Computed values

DFT (r2SCAN) predicts that Pb substituting for Zn in ZnTe (P6422) (1 in 12) (remark: doubtful) has a ΔE_sub of 0.74 eV. hybrid DFT (HSE06) gives a substitutional As impurity at the vanadium site in scheelite-type scandium vanadate (I4₁/a, No. 88) (on 1 of 8 sublattice sites) a ΔE_sub of 3.64 eV. DFT (r2SCAN) predicts that P substituting for Se (site 3 of 6) in Hf2Se3 (Cc) (1 in 24) has a ΔE_sub of 0.27 eV. DFT-PBEsol gives a substitutional Ag impurity at the Nb site in rock salt niobium monocarbide (on 1 of 16 sublattice sites) a ΔE_sub of 6.42 eV. DFT (LDA) predicts that a substitutional Te impurity at the S site in Be₂SSe (P4̄m2, No. 115) (on 1 of 16 sublattice sites) (remark: doubtful: it includes the strain energy of another functional's geometry) has a ΔE_sub of 2.06 eV. DFT-PBEsol predicts that Br substituting for Se in ScAuSnS2Se (Cmcm) (1 in 6) (remark: doubtful) has a ΔE_sub of -0.18 eV. DFT (r2SCAN) gives Fe substituting for V (next to 3 Ge and 7 Si) in V2Mo2Ge3Si5 (Amm2) (1 in 6) a ΔE_sub of 1.50 eV. DFT (r2SCAN) gives a substitutional Si impurity at the Ge site in Cu₃GeMg₂ (R3̄m, No. 166) (on 1 of 4 sublattice sites) a ΔE_sub of -0.25 eV. PET-OMat-S (machine-learned potential) predicts that a substitutional As impurity at the Te site (site 6 of 7) in CdHg₆Te₇ (Cm, No. 8) (on 1 of 21 sublattice sites) has a ΔE_sub of 0.87 eV. TM gives a substitutional Pb impurity at the Ge site (site 1 of 2) in Ge₅TeY₈ (I4̄, No. 82) (on 1 of 10 sublattice sites) (remark: doubtful: it includes the strain energy of another functional's geometry) a ΔE_sub of 1.04 eV. PET-OMat-S (machine-learned potential) predicts that a substitutional In impurity at the Sn site in CdGa₂O₆Sn (C2/c, No. 15) (on 1 of 4 sublattice sites) has a ΔE_sub of 1.44 eV. DFT (r2SCAN) predicts that a substitutional vanadium impurity at the Zr site in S₄SnZr (P2₁, No. 4) (on 1 of 4 sublattice sites) has a ΔE_sub of 2.84 eV.